Computed values

Crystal; Symmetry; Case; Functional; Atomic spin population (Voronoi partitioning) [electrons]
diamond cubic Si; Fd-3m; interstitial C, charge +1, spin 1/2, about C2v symmetry, nucleus: Si with 4 Si at 2.34 to 2.36 Å, 6.77 Å from the atom with the most spin, mean of 4 alike; r2SCAN on HSE06 geometries; 0.003